- NbCO4 (space group P42/mnm, #136): r2SCAN+rVV10 total magnetic moment per atom 0.00 Bohr magnetons per atom
- TeS (space group P3121, #152): r2SCAN+D4 total magnetic moment per atom 0.00 Bohr magnetons per atom
- Ni5Si3 (space group P63/mcm): r2SCAN total magnetic moment per atom 0.00 Bohr magnetons per atom
- calcite-type FeBO3: r2SCAN+U+rVV10 total magnetic moment per atom 0.00 Bohr magnetons per atom
- GeSe2S (space group P212121): r2SCAN total magnetic moment per atom 0.00 Bohr magnetons per atom
- V2SiSe5 (space group C2/m, #12): r2SCAN+rVV10 (remark: the magnetic order is undecided) total magnetic moment per atom 0.00 Bohr magnetons per atom
- BaCoPtO4 (space group P-1): r2SCAN+U (remark: the magnetic order is undecided) total magnetic moment per atom 0.00 Bohr magnetons per atom
- CuIn3Si2 (space group P2/m, #10): r2SCAN total magnetic moment per atom 0.00 Bohr magnetons per atom